Computed values

With DFT (r2SCAN), we obtain for molybdenum iron silicide (MoFeSi) (F-43m, no. 216) a theoretical density of 7.17 g/cm^3, an energy relative to competing phases of 110 meV atom⁻¹ and a cohesive energy of the solid of 5.21 eV atom⁻¹.
Calculations on Zr3V2Si3C (P63/mcm, no. 193) with DFT (PBEsol) yield a bulk modulus B0 of 181 GPa.